DFT results

Formula  System  Functional  Remark  P 2p core-level binding energy shift from the defect-free crystal [eV]
cubic GaP  Mg replacing Ga paired with O replacing P, charge -2, atom: P with 3 Ga at 2.32 to 2.34 Å and 1 Mg at 2.58 Å, 2.6 Å from the defect  PBEsol ΔSCF on r2SCAN geometries  such values missed their lab check, which had only other elements; one k-point can split like atoms by about 0.3 eV  -1.00